Simulation summary

DFT-r2SCAN predicts that the BaPd6Ga4 (20-21) surface (P-6m2) has a surface energy of 1.0 J/m².

DFT-r2SCAN gives the (121) surface of Gd3Zn11 (Immm) a surface energy of 1.3 J/m².

DFT-r2SCAN predicts that the Y2InGaGe (001) surface (Pmc21) has a surface energy of 1.2 J/m².

r²SCAN+rVV10 predicts that the Cu16Hg7IrSi8Te24S8 (001) surface (Cm) has a surface energy of 0.5 J/m².